First-principles data

Q: What does rev-vdW-DF2 give for H atom transfer from adsorbed CH3N(CH2)CCH2 to the Si-terminated NiSi2(111) surface, leaving CH2CN(CH2)CH2* (remark: this method missed its lab check; the barrier may be too low, as DFT didn't follow the whole path)?
A: The barrier height from the adsorbed reactant to the transition state is 0.90 eV.

Task: estimate the r2SCAN result for polar orthorhombic HfO2 (space group Pca2_1) with 12.5% of the cations replaced by Y and 6.25% of the anions replaced by F (fully relaxed, one Hf28Y4O60F4 SQS, uniform switching through the tetragonal P4_2/nmc structure) (remark: the same calculation in r2SCAN+rVV10 missed its lab check; real films switch at far lower fields).
Answer: intrinsic coercive field from the maximum slope of the switching path, forward 17.8 MV/cm and intrinsic coercive field from the maximum slope of the switching path, backward 14.5 MV/cm

Task: estimate the DD-PBE0 result for an interstitial O2 molecule in amorphous In-Ga-Zn oxide (In:Ga:Zn = 1:3:2) (at a site beside a void where it rests at charge 0 as a triplet O2 molecule, with O bonded to no metal, and O bonded to no metal) (remark: a learned potential made the glass; not checked against measurements, and a related check on crystals missed; one site in one model).
Answer: transition level ε(0/2-) measured down from the CBM 1.20 eV, transition level ε(0/-) measured down from the CBM 1.17 eV and transition level ε(-/2-) measured down from the CBM 1.22 eV

Q: What does r2SCAN give for Cl trapped at a vacancy in Ru (P63/mmc) (Cl next to 9 Ru) (remark: not checked against measurements; the small cell strains the interstitial, raising its energy)?
A: The binding energy E_b between the vacancy and the Cl interstitial (zero-point vibrations omitted, positive if binding is favourable) is 5.97 eV and the interstitial Cl–vacancy binding energy including zero-point energy (positive = attractive) is 6.01 eV.